Simulation summary

crystal; method; remark; rate per path of hopping in the second easiest direction (25 °C) [s⁻¹]; rate per path of hopping in the second easiest direction (100 °C) [s⁻¹]; rate per path of hopping in the second easiest direction (250 °C) [s⁻¹]; rate per path of hopping in the second easiest direction (400 °C) [s⁻¹]
lone Ta ad-atom directly on AlN(10-10), with no layer in between; transition-state theory on r2SCAN+rVV10; "this method missed its lab check on barriers; assumes that the spin changes freely along the path"; 8.1e-38; 1e-27; 3.3e-16; 8.1e-10